Simulation summary

1. Zn<sub>4</sub>P<sub>2</sub>Se (space group I-4m2, tetragonal): r²SCAN, averaged at 300 K average effective mass of holes 0.36 mₑ
2. Li11Hf10O12N9 (space group Immm): a calculation of effective masses (r²SCAN on HSE06's structure, without spin-orbit coupling) average effective mass of holes 0.56 mₑ, electron effective mass for density of states calculations 0.91 mₑ, minimum directional electron effective mass 0.11 mₑ, m*<sub>e</sub> along the heaviest axis 12.69 mₑ, vertical energy gap from the conduction band edge to the next band up 0.48 eV, m*<sub>DOS</sub>,h 1.33 mₑ
3. CuZn<sub>4</sub>PS<sub>3</sub> (space group P3m1, trigonal): r²SCAN, without spin-orbit coupling, averaged at 300 K average effective mass of holes 0.27 mₑ
4. Zn2P2Se6 (space group P-31m): r²SCAN, averaged at 300 K average effective mass of holes 0.55 mₑ
5. Zn3BeS4 (space group Pmm2): r²SCAN, averaged at 300 K average effective mass of holes 0.67 mₑ
6. ordered Ga<sub>0.6</sub>Al<sub>0.4</sub>Sb<sub>0.2</sub>As<sub>0.8</sub> (space group Cm, monoclinic): r²SCAN+rVV10, averaged at 300 K average effective mass of holes 0.29 mₑ
7. SrBeO<sub>2</sub> (space group Cmce, orthorhombic): r²SCAN, averaged at 300 K average effective mass of holes 1.93 mₑ
8. CaZn4O5 (space group I-4): r²SCAN, averaged at 300 K average effective mass of holes 2.60 mₑ